Simulation summary

- 2H-WSe2 [P63/mmc], Mg on W's site, with the pure elements as reservoirs: rev-vdW-DF2 with HSE06 band edges (remark: not checked against measurements) energy of defect formation with the Fermi level at the gap centre 2.06 eV, preferred defect charge q with the electron chemical potential at mid-gap -1 e
- orthorhombic hafnium(IV) oxide (HfO2) [Pca21], Na in an interstitial position, Δμi = 0 for all elements, relative to the elemental phases: rev-vdW-DF2 with HSE06 band edges (remark: a lower state may be missing; not checked against measurements) energy of defect formation with the Fermi level at the gap centre 2.71 eV, preferred defect charge q with the electron chemical potential at mid-gap 1 e
- zinc blende GeSi, Y atom occupying a Ge lattice site, Δμi = 0 for all elements, relative to the elemental phases: rev-vdW-DF2 with HSE06 band edges (remark: not converged with the cell's size; not checked against measurements) energy of defect formation with the Fermi level at the gap centre 1.71 eV, preferred defect charge q with the electron chemical potential at mid-gap -1 e
- 4H-SiC [P63mc], interstitial Ru, with the pure elements as reservoirs: HSE06 (remark: a lower state may be missing; a hybrid suits this metal reservoir poorly; not checked against measurements) energy of defect formation with the Fermi level at the gap centre 6.71 eV, preferred defect charge q with the electron chemical potential at mid-gap 2 e, formation energy (charge +2, Fermi level at VBM) 3.57 eV, formation energy (charge +1, Fermi level at VBM) 5.67 eV, formation energy (charge -1, Fermi level at VBM) 10.06 eV, formation energy (charge -2, Fermi level at VBM) 12.49 eV
- zinc monoxide (ZnO), Ru in an interstitial position, Δμi = 0 for all elements, relative to the elemental phases: rev-vdW-DF2 with HSE06 band edges (remark: a lower state may be missing; not checked against measurements) energy of defect formation with the Fermi level at the gap centre 4.20 eV, preferred defect charge q with the electron chemical potential at mid-gap 2 e
- cubic strontium titanium trioxide, H atom occupying an O lattice site, Δμi = 0 for all elements, relative to the elemental phases: rev-vdW-DF2 with HSE06 band edges (remark: not checked against measurements) energy of defect formation with the Fermi level at the gap centre 2.84 eV, preferred defect charge q with the electron chemical potential at mid-gap 1 e
- orthorhombic diantimony triselenide, In atom occupying a Sb lattice site, Wyckoff position 4c, 5-fold coordinated by Se, mean distance 2.84 Å, elemental reservoirs: HSE06 (remark: not checked against measurements) energy of defect formation with the Fermi level at the gap centre -0.47 eV, preferred defect charge q with the electron chemical potential at mid-gap 0.00 e, formation energy (charge 0, Fermi level at VBM) -0.47 eV
- Pb2ZrTiO6 [R3m], Ge on Ti's site, with the pure elements as reservoirs: HSE06 (remark: a hybrid suits this metal reservoir poorly; not checked against measurements) energy of defect formation with the Fermi level at the gap centre 4.97 eV, preferred defect charge q with the electron chemical potential at mid-gap 0.00 e, formation energy (charge 0, Fermi level at VBM) 4.97 eV